Calculations on potassium sodium niobate (P4/mmm) with rev-vdW-DF2 yield a volume of 13 Å³/atom.

With HSE06 hybrid DFT, we obtain for Hg4SeS3 (P-43m) (remark: doubtful: it includes the strain energy of another functional's geometry) a formation energy referenced to the F-43m phases of HgSe and HgS of 6.006 meV per atom.